Simulation summary

urea phase IV (CH4N2O), at 0.5 GPa | r2SCAN+rVV10 | calculated lowest direct band-gap energy E_dir: 6.126 eV
SnSi8C (R3m), -2.4% axial strain in the [11-20] direction | r2SCAN | average lateral strain: 0.581 %
Lu3S4 (I-43d) | PBEsol | density: 8.383 g/cm3 | average distance from each atom to its closest neighbor: 2.673 Å | a: 8.029 Å | ⟨d⟩ from the Lu site to its 8 NNs: 2.782 Å
Sn2S3Se (P-1), ε_biax = -3.6% in the (001) plane | LDA (remark: doubtful: the gap is so narrow that the bands may be inverted) | harmonic average of the effective mass of holes over crystal directions: 0.573 mₑ
Co3Pt4Cu5 (P3m1), -0.75% uniaxial strain along [11-20] | r2SCAN | net spin moment: 0.51 μ_B/atom
AlZr4Mg3 (P4/mmm) | MS-B86bl | N(E) within ~0.2 eV of EF: 0.704 states/eV per atom
Al4B3P7 (Imm2) | PET-MAD-S 1.6 (machine-learned potential) | formation energy: -0.40 eV per atom
Pt6Mn5Fe (C2/m), on the lattice of Ni6Mn5Fe | r2SCAN (remark: doubtful: it relaxed to a cell whose proportions differ from the given one's by over 8%) | net spin moment: 1.98 μ_B/atom
Mo5NbW4 (P4/mmm), using the Ta4NbMo5 cell parameters | r2SCAN-L | calculated band gap: 0.00 eV
InAlY2N4 (Cmmm) | r2SCAN | volume per atom: 13.0 Å3/atom
Ti2Se3 (R-3m), +2% axial strain in the [11-20] direction | BEEF-vdW | N(E) within ~0.2 eV of EF: 0.965 states/eV per atom | energy difference ΔE with respect to the unstrained lattice: 1.766 meV atom⁻¹ | uniaxial stress (tension positive): 1.646 GPa
ReLi2Se3 (R-3c) | r2SCAN | volume per atom: 17.0 Å3/atom